Q: What does r²SCAN give for O interstitial in amorphous InGaZnO4 (Fermi level at the CBM, chemical potential set by ½O2, site forming a peroxide-type O–O dimer in the 0 charge state, one atom with bond lengths of 1.94 Å to Zn and 2.19 Å to In, the other 2.16, 2.20 and 2.30 Å to In) (remark: a learned potential made the glass; not checked against measurements, and a related check on crystals missed; one site in one model)?
A: The defect formation energy, q = 0 is 0.56 eV and the defect formation energy, q = -2 is -0.62 eV.

Q: What does RPBE//rev-vdW-DF2 give for Mo(321) with adsorbed SiBr (remark: the same calculation in rev-vdW-DF2 missed its lab check)?
A: The formation energy taking SiH4(g), HBr(g) and H2(g) as reference states is -1.78 eV.

Q: What does RPBE//rev-vdW-DF2 give for Ru(CO)3 on the (0001) surface of ruthenium precovered with 12.6 oxygen atoms per nm² (1.59 nm² surface supercell) (remark: the same calculation in rev-vdW-DF2 missed its lab check on clean surfaces)?
A: The formation energy w.r.t. Ru(s) + CH4(g) + H2O(g) + H2(g) is 6.33 eV.